Simulation summary

| crystal | space group | case | theory | remark | ¹¹B Fermi contact term A_iso [MHz] | dipolar hyperfine coupling T of ¹¹B (A∥ = a_iso + 2T) [MHz] | boron-11 quadrupole coupling constant (QCC) [MHz] | Voronoi spin population of the atom [electrons] |
|---|---|---|---|---|---|---|---|---|
| BN | F-43m | O-on-N substitution adjacent to the N vacancy, charge +1, spin 1/2, about Cs symmetry, nucleus: B with 2 N at 1.56 Å and 1 B at 1.93 Å, with the most spin | DD-PBE0 on HSE06 geometries | this charge is never the stable one | 23.7 | 29.1 | 1.56 | 0.341 |